Computed values

Q: What does r2SCAN molecular dynamics give for the recoil ejection of OH from the surface of chlorinated α-Al2O3(0001), with 5.1 terminal Cl and 5.1 bridging OH per nm² (individual trajectory after a 10.66 eV surface-normal kick toward the vacuum on OH as a whole, linked to the slab by 3 O–Al bonds, its O located 2.63 Å below the uppermost atom, 1.37 nm² cell at 0 K)?
A: The Δr_max of the slab atoms as the ejected OH comes clear is 1.45 Å.

Q: What does r2SCAN molecular dynamics give for the recoil ejection of NH from the surface of GaN(10-10) with one OH on each top Ga and one H on each top N (individual trajectory after a 8.318 eV surface-normal kick toward the vacuum on NH as a whole, linked to the slab by 3 N–Ga bonds, its N located 2.22 Å below the uppermost atom, 0.99 nm² cell at 0 K)?
A: The Δr_max of the slab atoms as the ejected NH comes clear is 1.22 Å.

Q: What does r2SCAN molecular dynamics give for the recoil ejection of OH from the surface of amorphous HfO2 with 6.7 OH per nm² (individual trajectory after a 8.147 eV surface-normal kick toward the vacuum on OH as a whole, linked to the slab by 2 O–Hf bonds, its O located 1.41 Å below the uppermost atom, 1.19 nm² cell at 0 K) (remark: a learned potential made the glass)?
A: The Δr_max of the slab atoms as the ejected OH comes clear is 0.89 Å.

Task: estimate the r2SCAN molecular dynamics result for the recoil ejection of SiF from the surface of chlorine-terminated silicon (111) surface (one Cl per topmost atom) after replacing 2.6 chlorine atoms per square nanometer with fluorine (single 7.731 eV recoil event, entire SiF fragment knocked perpendicularly away from the surface, initially held by 3 Si–Si bonds with its Si atom 2.06 Å lower than the highest atom, lateral cell area 1.15 nm², 0 K).
Answer: Δr_max of the slab atoms as the ejected SiF comes clear 0.29 Å